Computed values

According to PBEsol on rescaled r2SCAN geometries, F trapped at a vacancy of P in MoP [P-6m2] (F next to 6 Mo and 1 P, including the vacancy's formation, F taken from HF with release of H2, removed P referred to the pure element) (remark: not checked against measurements) has an energy of solution ΔE_sol (ZPE not included) of 4.15 eV and a zero-point-corrected dissolution energy (zero-point term from r²SCAN) of 4.08 eV.
According to RPBE on rescaled r2SCAN geometries, I trapped at a vacancy of C in TaC [Fm-3m] (I next to 6 Ta and 12 C, including the vacancy's formation, I taken from HI with release of H2, removed C referred to the pure element) (remark: not checked against measurements; the small cell strains the trapped impurity, raising its energy) has an energy of solution ΔE_sol (ZPE not included) of 9.45 eV and a zero-point-corrected dissolution energy (zero-point term from r²SCAN) of 9.49 eV.
At the RPBE on r2SCAN geometries level, the point defect Os_Si in hexagonal niobium silicide (NbSi₂) [P6₂22] (rich limits from the elemental reference phases or the onset of spontaneous vacancy formation, neglecting secondary compound phases) (remark: not checked against measurements) shows an Os impurity formation energy in the Nb-rich limit, referenced to bulk Os of 1.38 eV and an Os impurity formation energy in the Si-rich limit, referenced to bulk Os of 2.17 eV.
According to optB86b-vdW on r2SCAN geometries, the point defect Ir_N in cubic hafnium nitride (HfN) [Fm-3m] (remark: not checked against measurements) has a dissolution energy of Ir with bulk Ir and N₂ as reference states of 6.72 eV.
According to r2SCAN+rVV10 on r2SCAN geometries, an interstitial Be solute atom in organically modified silicate glass (SiCOH) with two methyl groups to every three Si (charge state q = 0, lowest-energy site per supercell, averaged over supercells) (remark: not checked against measurements; the glass is a bond-switching model) has a solution energy referenced to bulk Be of 0.83 eV and an E_sol vs. isolated Be atom of -3.06 eV.
According to optB86b-vdW on r2SCAN geometries, the point defect Si_N in hexagonal tantalum nitride (TaN) [P-62m] (remark: not checked against measurements; may not be converged with the cell's size) has a dissolution energy of Si with bulk Si and N₂ as reference states of 6.43 eV.
According to RPBE on rescaled r2SCAN geometries, C bound to the N vacancy in hexagonal tantalum nitride (Ta₅N₆) [P6₃/mcm] (C coordinated by 5 Ta and 1 N, vacancy formation energy included, C referenced to diamond and removed N to elemental N) (remark: not checked against measurements; the real crystal is probably full of vacancies, unlike this ideal one) has an energy of solution ΔE_sol (ZPE not included) of 0.55 eV.
According to PBEsol on r2SCAN geometries, a single interstitial B atom in a-Pd₈₀Si₂₀ (relaxation started from the biggest holes in the network, averaged over sites) (remark: not checked against measurements; a learned potential made the glass) has a solution energy referenced to bulk B of -0.45 eV and a saddle-point energy of the lowest-barrier hop relative to bulk B of 0.17 eV.